Compound & Space group & Case & measured & Functional & Remark & Result \\
\hline
BaIn & Cmcm & (010) surface, 6.2 Å film & - & r2SCAN meta-GGA & - & electron work function 2.01 eV \\
sodium aurate (NaAuO$_2$) & P2$_1$/m & $\mathrm{K_{Na}}$, substitution level 1/8 & - & DFT (PBEsol) & - & energy of substitution -0.04 eV \\
Y2Pt4NiGa3 & C222 & Au substituting for Pt (site 2 of 3), 1 in 12 & - & r2SCAN meta-GGA & - & energy of substitution 1.11 eV \\
monoclinic Mo2ReS5Te & Cm & - & - & r2SCAN+D3(BJ) & - & unit cell dimension a 17.02 angstrom; unit-cell parameter b 3.206 angstrom; c 6.590 angstrom \\
WNbV$_2$C$_3$ & Cm & - & - & HSE06 hybrid DFT & - & DOS within ~0.4 eV of E$_F$ 0.398 states/eV per atom \\
MnCoCdSi & P4mm & (110) surface plane, d$_{slab}$ = 5.8 Å & - & r2SCAN+rVV10 & - & DOS within ~0.2 eV of E$_F$ 0.617 states/eV per atom; spin polarization near E$_F$ -20.85 %; highest spin moment of any atom 3.664 μ_B \\
stibnite Sb2S3 & Pnma & - & formation enthalpy = -36 kcal/mol (298 K) & PET-OMAD-S (machine-learned potential) & doubtful: it includes the strain energy of another functional's geometry & ΔE$_f$ -0.29 eV per atom \\
Ba$_4$PtP & - & (001)-cut slab, thickness: approx. 10 Å, indexing: ordered cell & - & HSE06 hybrid DFT & - & DOS within ~0.2 eV of E$_F$ 0.707 states/eV per atom \\
AuGa$_2$ & I4/mmm & biaxially strained by -1% in the (001) plane & - & rev-vdW-DF2 & - & DOS within ~0.4 eV of E$_F$ 0.291 states/eV per atom \\
PdSi$_3$P$_4$ & I$\bar{4}$2m & $\mathrm{P_{Si}}$[0] (site 1 of 2), 32-atom supercell & - & r2SCAN meta-GGA & - & average outward displacement of the defect's nearest neighbors -0.015 angstrom; largest displacement magnitude among host-lattice atoms 0.035 angstrom \\
Fe4PtPd3 & Pmma & neutral Pt-on-Pd antisite (site 3 of 3), 32-atom cell, from the pure elements & - & r2SCAN meta-GGA & - & energy of formation -0.43 eV \\
HfSnO4 & Cmmm & neutral O interstitial, 48-atom cell, from the pure elements & - & MACE-MPA-0+D3(BJ) (machine-learned potential) & - & energy of formation 1.73 eV \\